crystal; case; method; remark; mean change on doping in the bond vectors of cation layer 1, counted from the polarization's positive face [Å]; mean change on doping in the bond vectors of cation layer 2, counted from the polarization's positive face [Å]; mean change on doping in the bond vectors of cation layer 3, counted from the polarization's positive face [Å]; mean change on doping in the bond vectors of cation layer 4, counted from the polarization's positive face [Å]; mean change on doping in the bond vectors of cation layer 5, counted from the polarization's positive face [Å]; mean change on doping in the bond vectors of cation layer 6, counted from the polarization's positive face [Å]
free-standing ZrO2 slab (parent phase: polar orthorhombic Pca21, orientation: (001), cation layers: 6); P ∥ c, 1×2 supercell of area 53 Å², 2 OH⁻/H⁺ adsorbate pairs on the +/− polar faces, 1 Sr on Zr sites plus 1 V_O, dopants in the first cation layer at the − face; r²SCAN+rVV10; not checked against measurements; 0.00; 0.01; 0.02; 0.07; 0.30; 0.65